First-principles data

When CaLa2Te3 [P-3m1] is calculated with DFT-PBEsol, the density of states within about 0.2 eV of the Fermi level is 0.492 states/eV per atom, the shear modulus (Hill average) is 24.82 GPa, the Young's modulus (Hill average) is 64.22 GPa, the elastic constant C11 is 82.70 GPa, the elastic constant C12 is 28.35 GPa and the elastic constant C13 is 43.63 GPa. When Au2MgSnSr [I-4m2] is calculated with OFR2, the density of states within about 0.2 eV of the Fermi level is 0.528 states/eV per atom.